Task: estimate the r2SCAN+rVV10 result for rubidium mercury telluride (Rb$_2$Hg$_3$Te$_4$) (Pbcn, No. 60).
Answer: m$_e$*[001] 0.15 m0, electron effective mass along b 0.19 m0 and electron effective mass along a 0.29 m0

Task: estimate the r2SCAN+rVV10 result for Ba1 I1 S1 (C2/m, No. 12).
Answer: electron effective mass along b 0.35 m0 and m$_e$*[001] 1.0 m0

Task: estimate the r2SCAN+rVV10 result for As1 Cs2 Na1 S4 (C2/m, No. 12).
Answer: electron effective mass along b 0.45 m0, effective mass of electrons at an angle of 2° to the normal of the (100) plane 2.9 m0 and effective mass of electrons at an angle of 2° to the crystallographic c axis 5.4 m0

Task: estimate the r2SCAN+rVV10 result for Sb2 Si1 Sr5 (Pnma, No. 62).
Answer: electron effective mass along b 0.61 m0, m$_e$*[001] 0.87 m0 and electron effective mass along a 1.2 m0